| Crystal | Space group | Case | Theory | Result |
|---|---|---|---|---|
| Na$_4$BaSb$_2$ | R-3m | 121Sb nuclear gamma resonance (NGR) spectrum | r2SCAN+rVV10 | isomer shift against InSb (Sb) 1.26 mm/s; quadrupole coupling (Sb) -1.11 mm/s; field gradient Vzz (Sb) 2.54 ×10²¹ V/m²; field gradient's asymmetry (Sb) 0.00 |
| KSbO$_2$ | C2/c | 121Sb nuclear gamma resonance (NGR) spectrum | DFT-r2SCAN | isomer shift against InSb (Sb) -1.32 mm/s; quadrupole coupling (Sb) 16.94 mm/s; field gradient Vzz (Sb) -38.6 ×10²¹ V/m²; field gradient's asymmetry (Sb) 0.58 |
| KPb2SbCl8 | P2/m | 121Sb Mössbauer spectrum | r2SCAN+rVV10 | isomer shift against InSb (Sb) -10.59 mm/s; quadrupole coupling (Sb) -0.73 mm/s; field gradient Vzz (Sb) 1.66 ×10²¹ V/m²; field gradient's asymmetry (Sb) 0.70 |
| AgMnSbCl$_6$ | P-31c | 121Sb nuclear gamma resonance (NGR) spectrum | r2SCAN+rVV10 | isomer shift against InSb (Sb) -10.74 mm/s; quadrupole coupling (Sb) -0.72 mm/s; field gradient Vzz (Sb) 1.64 ×10²¹ V/m²; field gradient's asymmetry (Sb) 0.00 |
| double perovskite Sr$_2$TmSbO$_6$ | - | 121Sb nuclear gamma resonance (NGR) spectrum | DFT-r2SCAN | isomer shift against InSb (Sb) 8.47 mm/s; quadrupole coupling (Sb) -0.31 mm/s; field gradient Vzz (Sb) 0.71 ×10²¹ V/m²; field gradient's asymmetry (Sb) 0.79 |
| AgSnSbTe$_3$ | P2$_1$/m | 121Sb nuclear gamma resonance (NGR) spectrum | r2SCAN+rVV10 | isomer shift against InSb (Sb) -5.87 mm/s; quadrupole coupling (Sb) 0.75 mm/s; field gradient Vzz (Sb) -1.72 ×10²¹ V/m²; field gradient's asymmetry (Sb) 0.17 |
| In$_4$GeSb$_2$Po | I-42m | 121Sb nuclear gamma resonance (NGR) spectrum | r2SCAN+rVV10 | isomer shift against InSb (Sb) 0.37 mm/s; quadrupole coupling (Sb) -0.25 mm/s; field gradient Vzz (Sb) 0.57 ×10²¹ V/m²; field gradient's asymmetry (Sb) 0.00 |
| CuMnSbS4 | Imma | 121Sb Mössbauer spectrum | DFT-r2SCAN | isomer shift against InSb (Sb) -2.80 mm/s; quadrupole coupling (Sb) -1.01 mm/s; field gradient Vzz (Sb) 2.30 ×10²¹ V/m²; field gradient's asymmetry (Sb) 0.40 |
| Ag$_2$FeSbO$_6$ | P2$_1$/c | 121Sb nuclear gamma resonance (NGR) spectrum | DFT-r2SCAN | isomer shift against InSb (Sb) 7.51 mm/s; quadrupole coupling (Sb) -3.21 mm/s; field gradient Vzz (Sb) 7.32 ×10²¹ V/m²; field gradient's asymmetry (Sb) 0.57 |
| Sr2Pd2Sb | C2/c | 121Sb Mössbauer spectrum | r2SCAN+rVV10 | isomer shift against InSb (Sb) 1.56 mm/s; quadrupole coupling (Sb) -5.19 mm/s; field gradient Vzz (Sb) 11.8 ×10²¹ V/m²; field gradient's asymmetry (Sb) 0.35 |
| PtSn$_6$Sb | C2/m | 121Sb nuclear gamma resonance (NGR) spectrum | DFT-r2SCAN | isomer shift against InSb (Sb) -1.14 mm/s; quadrupole coupling (Sb) 3.24 mm/s; field gradient Vzz (Sb) -7.38 ×10²¹ V/m²; field gradient's asymmetry (Sb) 0.96 |
| Ba$_8$SbP$_4$ | F-43m | 121Sb nuclear gamma resonance (NGR) spectrum | r2SCAN+rVV10 | isomer shift against InSb (Sb) 0.30 mm/s; quadrupole coupling (Sb) 0.00 mm/s |
| Ta2VSb | Ama2 | 121Sb Mössbauer spectrum | DFT-r2SCAN | isomer shift against InSb (Sb) 3.71 mm/s; quadrupole coupling (Sb) 1.10 mm/s; field gradient Vzz (Sb) -2.51 ×10²¹ V/m²; field gradient's asymmetry (Sb) 0.83 |
| AuSbTeO$_6$ | P-31c | 121Sb nuclear gamma resonance (NGR) spectrum | DFT-r2SCAN | isomer shift against InSb (Sb) 7.12 mm/s; quadrupole coupling (Sb) -2.80 mm/s; field gradient Vzz (Sb) 6.40 ×10²¹ V/m²; field gradient's asymmetry (Sb) 0.00 |
| ordered SnSb$_{0.5}$As$_{0.5}$ | R3m | 121Sb nuclear gamma resonance (NGR) spectrum | r2SCAN+rVV10 | isomer shift against InSb (Sb) -1.66 mm/s; quadrupole coupling (Sb) 0.56 mm/s; field gradient Vzz (Sb) -1.29 ×10²¹ V/m²; field gradient's asymmetry (Sb) 0.00 |
| KMoSbO$_5$ | P2$_1$/c | 121Sb nuclear gamma resonance (NGR) spectrum | DFT-r2SCAN | isomer shift against InSb (Sb) -3.86 mm/s; quadrupole coupling (Sb) 16.96 mm/s; field gradient Vzz (Sb) -38.7 ×10²¹ V/m²; field gradient's asymmetry (Sb) 0.58 |